Q: What does harmonic transition-state theory on optB88-vdW//rev-vdW-DF2 give for the reaction Al(N(CH3)2)(dmap)* → Al(N(CH3)2)* + dmap* on Al-terminated θ-CuAl2(001) (dmap: 1-dimethylamino-2-propoxide) (remark: the same calculation in rev-vdW-DF2 missed its lab check on barriers)?
A: The log₁₀ of the forward rate constant k$_f$ (s⁻¹) at 200 °C is -1.7, the log₁₀ of the forward rate constant k$_f$ (s⁻¹) at 300 °C is 0.9, the log₁₀ of the forward rate constant k$_f$ (s⁻¹) at 400 °C is 2.7 and the log10 of the site-normalized backward rate constant in s⁻¹ at unit coverages, 300 °C is 1.1.

Task: estimate the scalar-relativistic LDA result for a two-atom system of uncharged He and Ar in free space (vs. E$_{cm}$, classical scattering on the repulsive part of V(r), lowest state found) (remark: the same calculation in r2SCAN missed its lab check on noble gases' repulsion below 80 eV).
Answer: diffusion cross section at 100 eV 1.26 Å², diffusion cross section at 300 eV 0.562 Å², diffusion cross section at 1000 eV 0.190 Å² and diffusion cross section at 3000 eV 0.0552 Å²

Q: What does a collision-limit estimate on PBE0-D3(BJ) give for the gas-phase reaction Rh(hfac)(cod) → Rh(cod) + hfac (cod: 1,5-cyclooctadiene, hfac: hexafluoroacetylacetonato) (remark: not checked against measurements)?
A: The log₁₀ of the upper-bound high-pressure-limit rate coefficient in s⁻¹ at 200 °C is -27.9, the log₁₀ of the upper-bound high-pressure-limit rate coefficient in s⁻¹ at 300 °C is -19.2 and the log₁₀ of the upper-bound high-pressure-limit rate coefficient in s⁻¹ at 400 °C is -13.0.

Q: What does GGA-PBEsol give for atomic hydrogen adsorbed on the (111) surface of platinum (Pt) in Fm$\bar{3}$m, No. 225 (step-bound H* with 2 edge-row and 1 foot-row Pt as bonded neighbors, 1 H* per 8.3 Å of close-packed B step (triangular microfacet), unreconstructed vicinal (332), 12.8 Å terraces)?
A: The vertical distance above the unrelaxed step edge is -0.22 Å, the in-plane offset Δx from the unrelaxed step edge in the step-down direction is 0.90 Å and the shortest hydrogen-platinum distance is 1.83 Å.

Task: estimate the B2GP-PLYP-D3(BJ)//ωB97X-D3(BJ) result for gaseous Ru(CO)2(PH3) (name: dicarbonyl(phosphine)ruthenium).
Answer: ΔE$_{elec}$(triplet − singlet) 0.65 eV

Q: What does HSE give for a B-vacancy complex in cubic diamond (carbon) (charge -1, spin 1, about C3v symmetry, nucleus: C with 4 C at 1.54 to 1.55 Å, 2.45 Å from the atom with the most spin, mean of 6 alike)?
A: The ¹³C isotropic hyperfine parameter a$_{iso}$ is 14.2 MHz, the b(¹³C) (where A∥ = a + 2b) is 2.02 MHz, the net unpaired spin inside the atomic Voronoi polyhedron is 0.030 electrons, the integrated s spin density inside the atomic PAW sphere is 0.004 electrons and the atomic p spin population ρ$_p$ (PAW sphere) is 0.019 electrons.

Q: What does r2SCAN+rVV10 give for the reaction HfCl4 → HfCl3* + Cl* at a full inhibitor layer of benzotriazole (bound by benzotriazole → C6H4N3* + ½ H2; 4.7 per nm²), less one molecule per cell, on clean (111) surface of copper (lateral cell area: 1.48 nm²) (remark: the inhibitors move aside, over an unknown barrier)?
A: The TS bond length of the reacting Hf–Cl pair is 3.44 Å, the TS bond length of the reacting Hf–Cu pair is 2.88 Å and the TS bond length of the reacting Cl–Cu pair is 2.69 Å.

Q: What does r²SCAN give for an O atom (bonded to 1 In and 3 Zn; 3.04 Å from the defect) at interstitial H (charge -1; as a hydroxyl; nearest metals Zn at 2.2 Å, Zn at 2.4 Å, Zn at 2.4 Å, Zn at 2.4 Å and Zn at 2.4 Å) in amorphous indium zinc oxide with an atomic In:Zn ratio of 1:3 (remark: not checked against measurements; a learned potential made the glass; it may ionize in a larger cell; metals trap two of the electrons, and in HSE06 such forms are almost never as stable as charge +1; without the cell's charged background, about 0.2 eV higher per unit of positive charge; with the core hole its sign may differ)?
A: The initial-state O 1s binding energy relative to the average for oxygen in the defect-free film is 0.29 eV and the defect-induced initial-state shift in the O 1s binding energy of the same atom is -0.04 eV.

Task: estimate the LDA result for zinc blende GaN with Dy on 25% of the cation sites (stress-free, one quasi-random Ga36Dy12N48 cell) (remark: the same calculation in HSE06 missed its lab check; 4f levels left out).
Answer: calculated band-gap energy (counting any defect levels) 1.8 eV

Task: estimate the GGA-PBEsol result for interstitial N at the (101) twin boundary in C54 TiSi2 (1.24 solute atoms per nm², with a the shortest axis and c the longest) (remark: not checked against measurements).
Answer: lowest segregation energy relative to the same kind of site in bulk TiSi$_2$ (negative if bound) -0.54 eV

Task: estimate the rev-vdW-DF2 result for the band of the Hf-O stretch of O bonded to C and Hf (one mode per cell) at the reacting site after the step O-H* + Hf(MeCp)2Me(OMe) → O-Hf(MeCp)2(OMe)* + CH4 on hydroxylated alpha-Al$_2$O$_3$ (0001) carrying 15.3 × 10¹⁴ bridging OH/cm² (lateral cell size 1.4 nm²) (remark: not checked against measurements; the product may have lower forms; less sure, as it couples to atoms that were held).
Answer: IR intensity per cell with the field normal to the surface 0.0 km/mol

Q: What does transition-state theory on r2SCAN+rVV10 give for one HCl molecule in methylated silica glass (SiCOH) with equal numbers of methyl groups and Si atoms (simulation cell Si$_{22}$C$_{22}$O$_{33}$H$_{66}$) (remark: not checked against measurements; the glass is a bond-switching model; may hold only below about 10^5 Pa; uncertain by an order of magnitude or more; a real film may be far more permeable; in some cells a lower path may be missing, or the top is approximate, as no saddle converged, or one of the path's saddles is unconfirmed, so the barrier may be too low)?
A: The log10 of the permeability coefficient in mol/(m·s·Pa) at infinite dilution and 25 °C, median over 5 simulation cells is -16.3.

Task: estimate the RPBE//r2SCAN+rVV10 result for the reaction HF(g) → F(surface) + 1/2 H2(g) on TiN(111), with a full layer of O in the places of the next N, after adsorbing 12.9 F per nm² (lateral cell area of 0.93 nm²) (remark: not checked against measurements; a rebuilt layer, which a real surface needn't reach).
Answer: ΔE$_r$ averaged over coverage from 0 to this value -0.56 eV

Task: estimate the HSE06 on r2SCAN geometries result for an In atom (neighbours O at 2.03, 2.06, 2.14 and 2.17 Å; nearest metal In at 3.16 Å; 2.7 Å from the defect) at an O vacancy (charge +1; the missing O was bonded to 2 In, 1 Ga and 1 Zn; nearest metals Ga at 2.0 Å, Zn at 2.5 Å, In at 2.7 Å, In at 3.1 Å and In at 3.6 Å) in amorphous In-Ga-Zn oxide (In:Ga:Zn = 3:2:1) (remark: a learned potential made the glass; it may ionize in a larger cell; this form is never the stable one in HSE06).
Answer: local s spin magnetization inside the PAW sphere 0.005 electrons, p-electron spin moment of the atom within its PAW sphere 0.003 electrons and d-orbital spin population in the atom's PAW sphere 0.003 electrons

Task: estimate the a mean-field microkinetic model on optB88-vdW//rev-vdW-DF2 (worse than guessing on published processes) result for IrSi-on-IrSi(011) thermal ALD (Si termination, b < a < c, Ir(Me-amd)(CO)$_2$ first, Si$_2$H$_6$ second) (doses: 10 Pa for 2 s then 100 Pa for 10 s, with 5 s purges, Me-amd: N,N'-dimethylacetamidinate) (remark: this model missed its lab check; growth from the precursor alone may be false; the precursor already loosens a ligand as it lands; the model has no sink for the precursor's carbon, so any that stays limits growth; no growth of IrSi, with solid Si3N4 favoured; that may be false, as this functional puts deposition too far uphill; not yet steady).
Answer: net Ir GPC at 100 °C 0.0088 atoms/nm² and net Si GPC at 100 °C 0.015 atoms/nm²

Q: What does transition-state theory on rev-vdW-DF2//r2SCAN+rVV10 give for HfCl4 adsorbed on a full inhibitor layer of acetylacetone (enol) (bound by Hacac + OH* → C5H7O2* + H2O; 2.5 per nm²), less one molecule per cell, on amorphous-like RuO$_2$ layer on Ru(0001) with 3.8 surface OH per nm² (modelling Ru's native oxide) (lateral cell area: 1.57 nm²) (remark: not checked against measurements; its electronic state is in doubt; one patch of a glass that a learned potential made; with estimated vibrations)?
A: The activation energy for molecular desorption from the Arrhenius equation at 250 °C is 1.58 eV, the log10 of the rate coefficient for molecular desorption in s⁻¹ at 150 °C is -0.1, the log10 of the rate coefficient for molecular desorption in s⁻¹ at 250 °C is 3.5 and the log10 of the rate coefficient for molecular desorption in s⁻¹ at 350 °C is 5.9.

Task: estimate the r²SCAN result for vacancy-mediated migration of Ti in columbium (Nb) in Im$\bar{3}$m, No. 229 (occupying the Nb lattice site, associated with a missing Nb atom).
Answer: QTAIM charge of Ti in the ground-state configuration 0.91 e, magnetic moment of the titanium atom in the minimum-energy configuration 0.0 Bohr magnetons, defect-induced volume change upon relaxation, lowest-energy state -8.9 Å^3 and shortest Ti-Nb distance in the lowest-energy state 2.86 Å

Q: What does PBE0-D3(BJ) give for gaseous BMe2(dmp) (dmp: 3-dimethylaminopropyl)?
A: The shortest B-C distance, centre to ligand is 1.620 Å, the max. B-C bond length (central atom to ligand) is 1.636 Å, the interatomic distance between the central boron atom and the nitrogen atom of the ligand is 1.704 Å, the intrinsic atomic orbital (IAO) charge of the central B atom is 0.17 e and the net Bader charge on the B center is 1.94 e.

Task: estimate the TASK on r2SCAN geometries result for Si$_3$Ge:B (P-4m2, 4.17% of Si sites, [B] = 1.5×10²¹ cm⁻³) (ordered alloy, periodic array of neutral dopants, site beside 4 Si, at the undoped r2SCAN lattice, site symmetry -42m, no spin-orbit coupling) (remark: not checked against measurements; another form is close in energy, and other methods may prefer it).
Answer: energy of the conduction valley at 0.33 of the way from Γ to Z relative to the band edge (undoped host) 0.254 eV and change on doping in the energy of the conduction valley at 0.33 of the way from Γ to Z relative to the band edge 0.086 eV

Q: What does RPBE//rev-vdW-DF2 give for the reaction Co(PF3)* → Co* + PF3* on Co/Si-terminated CoSi(100) (remark: this method puts whole depositions too far uphill)?
A: The reaction energy E$_{rxn}$, non-interacting separate adsorbates is -0.07 eV.

Q: What does r2SCAN + transition-state theory with a kT/h prefactor give for V_O defect in the interface region of a-Al$_2$O$_3$ on a-InGaZn$_4$O$_7$ (2.6 Å into the amorphous InGaZn4O7 from interface 2, total charge 0, reaction: the O vacancy + H2 → 2 H on its cations) (remark: one path at one site in one model; not checked against measurements)?
A: The log10 k_−1 (k_−1 in s⁻¹, reverse step, ZPE-corrected) at 125 °C is -1.5 and the log10 k_−1 (k_−1 in s⁻¹, reverse step, ZPE-corrected) at 400 °C is 4.6.

Task: estimate the r2SCAN molecular dynamics result for the recoil ejection of Si from the surface of H/Si(111) with one H atop every surface Si atom (kick along the outward normal to the Si atom, which has 4 Si-Si bonds to the surface and lies 2.26 Å below the highest atom, 1.15 nm² cell at 0 K, one trajectory after a recoil of 13.28 eV).
Answer: restoring force on Si at 5.74 fs 3.49 eV/Å, restoring force on Si at 11.88 fs 2.78 eV/Å, restoring force on Si at 17.35 fs 2.19 eV/Å, restoring force on Si at 24.35 fs 3.09 eV/Å, restoring force on Si at 30.72 fs 2.72 eV/Å and restoring force on Si at 39.22 fs 3.33 eV/Å

Q: What does B2GP-PLYP-D3(BJ)//ωB97X-D3(BJ) give for the ionizing collision of an electron with a free CH$_3$CF$_3$ molecule producing CH$_3$CF$_2$ + F⁺ + 2e (parent molecule: 1,1,1-trifluoroethane) (remark: this method's mean absolute error is over its lab check's limit)?
A: The thermodynamic threshold energy at 0 K is 22.69 eV.

Task: estimate the transition-state theory with Eckart tunneling on PW6B95-D3(BJ)//ωB97X-D3(BJ) result for the gas-phase formation of SiCl$_3$OCHO and H$_2$ from SiHCl$_3$ and HCOOH by protonolysis (remark: the same calculation in ωB97M-V missed its lab check on rates).
Answer: log10 k$_{HPL}$ at 100 °C (k in cm³/molecule/s) -28.0, log10 k$_{HPL}$ at 200 °C (k in cm³/molecule/s) -25.2, log10 k$_{HPL}$ at 300 °C (k in cm³/molecule/s) -23.3 and log10 k$_{HPL}$ at 400 °C (k in cm³/molecule/s) -21.9

Q: What does optB88-vdW//rev-vdW-DF2 give for CN* → C* + N* on C-precovered Rh(111) (4.0 C atoms/nm²) (simulation cell of 1.01 nm² in the surface plane) (remark: the same calculation in rev-vdW-DF2 missed its lab check on clean surfaces' barriers)?
A: The reverse reaction barrier with respect to separately adsorbed products is 1.58 eV and the ΔΔE_TS (covered − clean, each vs. gas phase) is 0.78 eV.

Q: What does r2SCAN+rVV10 give for GaMe3 adsorbed on bare θ-TaN(0001), ending in Ta (coverage 1.12 per nm², intact) (remark: the surface is metastable, as it has a lower form; at best metastable, as a reacted form is lower in r2SCAN+rVV10)?
A: The q$_{ads}$ (Bader, net) is -0.86 e and the Δφ upon adsorption is -0.86 eV.

Task: estimate the HISS result for C incorporated on the O sublattice complexed with interstitial H in monoclinic hafnium(IV) oxide (at the O site with 3 Hf neighbors (average distance 2.08 Å), spin moment 1 μB in the +2 charge state and 0 μB in the +1 charge state) (remark: it has rearranged away from the named sites; one charge is never the lowest (negative U); such values missed their lab check).
Answer: E$_{em}$ for electron capture at q = +2 (vertical, if radiative) 2.33 eV and vertical optical transition energy for electron ionization at q = +1 4.78 eV

Q: What does r2SCAN+rVV10 give for the reaction O-H* + O-Sn(NMe2)3* → (O)2Sn(NMe2)2* + HNMe2 (later ligand exchange; following O-H* + Sn(NMe2)4 → O-Sn(NMe2)3* + HNMe2; the grafted Sn is bonded to one O and one OH of the surface) on hydroxylated (110) face of rutile SnO$_2$ with 4.7 terminal OH and 4.7 bridging OH per nm² (1.29 nm² slab cell) (remark: sensitive to the slab's thickness)?
A: The zero-point energy difference between transition state and initial state is 0.01 eV.

Q: What does HSE06 on r2SCAN+rVV10 geometries give for ZrO$_2$ (monoclinic, P21/c) (in-plane cell vectors of the polar phase's (111) plane scaled by 0% biaxial strain, own orientation of lowest energy) (remark: not checked against measurements; the monoclinic phase is strongly distorted)?
A: The highest occupied level relative to that of the polar Pca2_1 film, aligned at the anions is -0.24 eV and the E$_{CBM}$ − E$_{CBM}$(polar Pca21 film), aligned at the anions is 0.15 eV.

Q: What does r2SCAN ΔSCF on r2SCAN+rVV10 geometries give for a Cl atom (in Cl3MoO; bonded to Mo; Cl-Mo 2.25 Å) of reacted MoOCl4 (split into Cl3MoO (on O and Ti) and Cl (on Ti)) on bare anatase TiO2(101) (coverage 0.86 per nm²) (remark: its lab check passed, but had no case like this; other products may be lower)?
A: The Cl 2p3/2 binding energy (referenced to the vacuum level of the adsorbate-free surface, calibrated to one measured line) is 204.39 eV.

Q: What does r2SCAN+rVV10 give for B-doped wurtzite GaN with B on 16.7% of cation sites ((0001) film, -2% biaxial strain, one Ga$_{40}$B$_8$N$_{48}$ SQS, lowest-barrier unconstrained switching path found, 48 f.u.) (remark: not checked against measurements)?
A: The ΔE$_{sw}$ (switching barrier) is 117.6 meV per formula unit.

Task: estimate the LAK + Boltzmann transport with a constant mean free path result for Hf9Ni11 in I4/m (r2SCAN structure) (remark: the same calculation in r2SCAN missed its lab check).
Answer: apparent carrier concentration from the magnitude of the mean Hall coefficient at 295 K 1.90 ×10²² cm⁻³ and carrier Hall mobility normalised to a mean free path of 1 nm at 295 K 1.45 cm2/V·s